RuAl(110) with 6.0 Cl per nm² on its terrace, etch step *RuCl + *Cl → RuCl2(g) (the Ru is an adatom, and takes Cl from the terrace), periodic surface cell, 1.00 nm² in area by transition-state theory on r2SCAN+rVV10 (remark: not checked against measurements; r2SCAN+rVV10's magnetism here may be an artefact; the products lie above the transition state) -> log10 of the rate constant of crossing the barrier in s⁻¹ (25 °C) 1.0, log10 of the rate constant of crossing the barrier in s⁻¹ (250 °C) 6.0, log10 of the rate constant of crossing the barrier in s⁻¹ (600 °C) 8.7
hydroxylated wurtzite ZnO(10-10), with 3.0 terminal OH, 3.0 bridging OH and 3.0 H2O per nm², reaction O-H* + ZnEt2 → O-ZnEt* + C2H6 (first ligand exchange), 1.34 nm² cell by transition-state theory on ωB97M-V//r2SCAN+rVV10 (remark: r2SCAN+rVV10 missed its lab check on barriers) -> log10 of the rate constant of crossing the barrier in s⁻¹ (from the adsorbed state, 100 °C) 6.2, log10 of the rate constant of crossing the barrier in s⁻¹ (from the adsorbed state, 200 °C) 7.7, log10 of the rate constant of crossing the barrier in s⁻¹ (from the adsorbed state, 300 °C) 8.7, log10 of the rate constant of crossing the barrier in s⁻¹ (from the adsorbed state, 400 °C) 9.4
hydroxylated α-quartz SiO₂(0001) surface with a geminal silanol density of 9.7 OH/nm², etch step (*O)2Si(OH)2 + HF(g) + HF(g) → (*O)2SiF(OH) + HF(g) + H2O(g) (HF replacing OH, with a second HF as the proton's relay), periodic surface cell, 1.44 nm² in area by transition-state theory on ωB97M-V//r2SCAN+rVV10 with a CCSD(T) cluster correction (remark: r2SCAN+rVV10 missed its lab check on barriers) -> log10 of the rate constant of crossing the barrier in s⁻¹ (from the adsorbed state, 25 °C) -3.8, log10 of the rate constant of crossing the barrier in s⁻¹ (from the adsorbed state, 250 °C) 2.9, log10 of the rate constant of crossing the barrier in s⁻¹ (from the adsorbed state, 600 °C) 6.4
ZnF₂(110) with a single extra ZnF₂ formula unit, ligand transfer F* + SiHCl(CH3)2 → Cl* + SiHF(CH3)2, which hands Cl to the added Zn atom (originally bonded to 5 F), periodic surface cell, 1.65 nm² in area by transition-state theory on r2SCAN+rVV10 (remark: this method missed its lab check on barriers; the products lie above the transition state) -> log10 of the rate constant of crossing the barrier in s⁻¹ (from the adsorbed state, 150 °C) 6.9, log10 of the rate constant of crossing the barrier in s⁻¹ (from the adsorbed state, 250 °C) 8.0, log10 of the rate constant of crossing the barrier in s⁻¹ (from the adsorbed state, 350 °C) 8.8